* As2 Ga3 In3 P4 (space group P3m1, #156): GGA-PBEsol shear modulus (Hill average) 36.12 GPa, Young's modulus (Hill average) 92.21 GPa, elastic constant C11 119.0 GPa, elastic constant C12 45.92 GPa, elastic constant C13 35.08 GPa, elastic constant C33 150.0 GPa
* MgSbTe2Br (space group C2/m): PET-OMat-S (machine-learned potential) shear modulus (Hill average) 10.38 GPa, Young's modulus (Hill average) 25.94 GPa, Poisson's ratio (Hill average) 0.249, longitudinal speed of sound in a polycrystal 2.536 km/s, transverse speed of sound in a polycrystal 1.465 km/s, elastic Debye temperature 150.9 K
* O4 Pt1 Se1 (space group I-4, #82): PET-MAD-S 1.6 (machine-learned potential) shear modulus (Hill average) 38.61 GPa, Young's modulus (Hill average) 94.86 GPa, elastic constant C11 205.4 GPa, elastic constant C12 -17.49 GPa, elastic constant C13 38.95 GPa, elastic constant C33 54.89 GPa
* N1 Sc2 (space group P6<sub>3</sub>mc, #186): MACE-MPA-0 (machine-learned potential) shear modulus (Hill average) 56.52 GPa, Young's modulus (Hill average) 141.3 GPa, elastic constant C11 207.1 GPa, elastic constant C12 63.26 GPa, elastic constant C13 30.44 GPa, elastic constant C33 190.2 GPa
* yttrium oxytelluride (space group I4/mmm, #139): GGA-PBEsol shear modulus (Hill average) 44.16 GPa, Young's modulus (Hill average) 113.2 GPa, elastic constant C11 195.8 GPa, elastic constant C12 46.96 GPa, elastic constant C13 43.25 GPa
* Ni2 Sc1 Si2 (space group Fmmm, #69): PET-OMAD-S (machine-learned potential) shear modulus (Hill average) 56.20 GPa, Young's modulus (Hill average) 149.6 GPa, Poisson's ratio (Hill average) 0.331, longitudinal speed of sound in a polycrystal 6.444 km/s, transverse speed of sound in a polycrystal 3.240 km/s, elastic Debye temperature 453.7 K
* AgMg2InO4 (space group I-42m): SevenNet-0+D3(BJ) (machine-learned potential) shear modulus (Hill average) 23.12 GPa, Young's modulus (Hill average) 64.51 GPa, elastic constant C11 115.9 GPa, elastic constant C12 93.93 GPa, elastic constant C13 93.89 GPa, elastic constant C33 130.7 GPa
* Cd5 S5 Sn1 Te1 (space group P3m1, #156): HSE shear modulus (Hill average) 8.73 GPa, Young's modulus (Hill average) 25.13 GPa, elastic constant C11 91.20 GPa, elastic constant C12 62.65 GPa, elastic constant C13 45.25 GPa, elastic constant C33 129.2 GPa
* Au2 Pt3 (space group P-3m1, #164): PET-MAD-S 1.6 (machine-learned potential) shear modulus (Hill average) 33.60 GPa, Young's modulus (Hill average) 95.11 GPa, elastic constant C11 295.4 GPa, elastic constant C12 165.2 GPa, elastic constant C13 142.3 GPa, elastic constant C33 220.6 GPa
* As1 Au1 La1 (space group P3m1, #156): SevenNet-0 (machine-learned potential) (remark: doubtful) shear modulus (Hill average) 19.70 GPa, Young's modulus (Hill average) 55.10 GPa, elastic constant C11 148.9 GPa, elastic constant C12 113.5 GPa, elastic constant C13 63.62 GPa, elastic constant C33 93.34 GPa
* rubidium hexafluorotungstate(V) (space group R-3, #148): GGA-PBEsol shear modulus (Hill average) 6.86 GPa, Young's modulus (Hill average) 16.85 GPa, elastic constant C11 22.17 GPa, elastic constant C12 5.57 GPa, elastic constant C13 3.67 GPa, elastic constant C33 22.91 GPa
* Ag1 Hg2 In1 Te4 (space group I-42m, #121): PET-OMat-S+D3(BJ) (machine-learned potential) shear modulus (Hill average) 13.16 GPa, Young's modulus (Hill average) 35.68 GPa, elastic constant C11 51.08 GPa, elastic constant C12 36.57 GPa, elastic constant C13 36.14 GPa, elastic constant C33 50.19 GPa
* Sc2 Se1 Sn1 (space group R-3m, #166): MACE-MPA-0 (machine-learned potential) shear modulus (Hill average) 33.55 GPa, Young's modulus (Hill average) 86.68 GPa, elastic constant C11 99.90 GPa, elastic constant C12 39.58 GPa, elastic constant C13 60.13 GPa, elastic constant C33 114.3 GPa
* MgAs2 (space group I4122): PET-OMAD-S (machine-learned potential) shear modulus (Hill average) 14.56 GPa, Young's modulus (Hill average) 38.68 GPa, elastic constant C11 41.75 GPa, elastic constant C12 33.37 GPa, elastic constant C13 30.81 GPa, elastic constant C33 71.81 GPa
* Cd1 Pb2 S4 Sn1 (space group R-3m, #166): PET-OMat-S (machine-learned potential) shear modulus (Hill average) 20.73 GPa, Young's modulus (Hill average) 55.36 GPa, elastic constant C11 77.17 GPa, elastic constant C12 43.02 GPa, elastic constant C13 45.33 GPa, elastic constant C33 83.99 GPa
* Fe8Al (space group I4/mmm): PET-OMat-S (machine-learned potential) shear modulus (Hill average) 78.15 GPa, Young's modulus (Hill average) 196.8 GPa, elastic constant C11 203.3 GPa, elastic constant C12 108.5 GPa, elastic constant C13 100.7 GPa, elastic constant C33 199.7 GPa